Simulation summary

Calculations on the (100) surface of FeNiB2 (space group Pmn21) (9.2 Å film) with PBE (remark: doubtful) yield a surface energy σ of 3.0 J/m^2. Calculations on the rock-salt zirconium carbide(110) surface (space group Fm-3m, no. 225) (9.9 Å film) with PBE (remark: doubtful: it includes the strain energy of another functional's geometry) yield a surface energy σ of 3.3 J/m^2. In experiments on ZrC (Fm-3m), the mean surface energy is 0.9 J/m². With LDA, we obtain for the Al1 N2 Sc1(010) surface (space group Pna21, no. 33) (3.4 Å film) (remark: doubtful: it includes the strain energy of another functional's geometry) a surface energy σ of 1.9 J/m^2. Calculations on the (010) surface of YIn2N3 (space group Immm) (9.7 Å film) with vdW-DF-C09 yield a surface energy σ of 1.2 J/m^2. Calculations on the (010) facet of lautite (CuAsS) (7.5 Å film) with WC (remark: doubtful: it includes the strain energy of another functional's geometry) yield a surface energy σ of 0.5 J/m^2. With MACE-MPA-0 (machine-learned potential), we obtain for the anatase-type zirconia(110) surface (5.7 Å film) a surface energy σ of 1.2 J/m^2. Measurements on ZrO2 (phase not stated) find a mean surface energy of 0.6 J/m². Calculations on the Nb1 O8 Ta1 V1 W1(100) surface (space group Imm2, no. 44) (10.0 Å film) with PET-MAD-S 1.6 (machine-learned potential) yield a surface energy σ of 1.5 J/m^2. Calculations on the Al1 Au1 S3(010) surface (space group Cc, no. 9) (16.9 Å film) with PET-OMat-S (machine-learned potential) yield a surface energy σ of 0.1 J/m^2. With PET-OMAD-S (machine-learned potential), we obtain for the (100) surface of TlGaTe2 (space group I4/mcm) (8.4 Å film) a surface energy σ of 0.2 J/m^2. Calculations on the (11-20) surface of MnVBi2 (space group P-3m1) (4.2 Å film) with PET-OMat-S (machine-learned potential) yield a surface energy σ of 0.5 J/m^2. Calculations on the Co1 Sc1 Si1(010) surface (space group Pnma, no. 62) (3.9 Å film) with MACE-MPA-0 (machine-learned potential) yield a surface energy σ of 1.8 J/m^2. Calculations on the (11-20) facet of magnesium tin nitride (MgSnN2) (space group P3m1, no. 156) (5.2 Å film) with SevenNet-0+D3(BJ) (machine-learned potential) yield a surface energy σ of 1.5 J/m^2. With PBEsol, we obtain for the rock-salt hafnium carbide(001) surface (18.4 Å film) a surface energy σ of 2.0 J/m^2. When HfC (phase not stated) is measured, the mean surface energy is 2.13 J/m² (1723 K, multiphase equilibrium). Calculations on the cubic barium chloride(111) surface (space group Fm-3m, no. 225) (16.7 Å film) with PET-MAD-S 1.6 (machine-learned potential) yield a surface energy σ of 0.2 J/m^2. With PW91, we obtain for the As2 Ga5 P1 Sb2(11-20) surface (space group R3m, no. 160) (8.2 Å film) (remark: doubtful: it includes the strain energy of another functional's geometry) a surface energy σ of 0.4 J/m^2. With PBEsol, we obtain for the (111) facet of cuprous oxide (Cu2O) (space group Pn-3m, no. 224) (12.2 Å film) a surface energy σ of 0.9 J/m^2.